clean Ge(100)-p(2×2) with buckled dimers, surface Ge atom (bonded to 3 Ge, and to O of the adsorbate; 3.3 Å below the adsorbate-free surface's top heavy atom) beside reacted O2 (split into 2 × O (on Ge)), coverage = 0.78/nm2
functional: r²SCAN on r²SCAN+rVV10 geometries
remark: other products may be lower
Bader atomic charge q(Ge) in the electronic ground state: 0.48 e
Bader charge on Ge in the core-hole state, including the charge of the hole: 0.28 e

H/Si0.5Ge0.5(100)-(2×1) with two H per dimer, one on each atom, surface Ge atom (bonded to H and 2 Ge, and to Cl of the adsorbate; level with the adsorbate-free surface's top heavy atom) beside reacted SOCl2 (split into ClOS (on Si) and Cl (on Ge)), coverage = 0.82/nm2
functional: r²SCAN on r²SCAN+rVV10 geometries
remark: one random arrangement of the alloy; other products may be lower
Bader atomic charge q(Ge) in the electronic ground state: 0.74 e
Bader charge on Ge in the core-hole state, including the charge of the hole: 0.57 e

rutile GeO2 [P4_2/mnm], defect pair of an As substitutional on Ge and a N substitutional on O, charge 0, atom: Ge with 1 N at 1.86 Å and 5 O at 1.90 to 1.96 Å, 1.9 Å from the defect
functional: r²SCAN
ground-state q_Bader(Ge): 2.53 e
change in Ge Bader charge relative to the perfect crystal: -0.05 e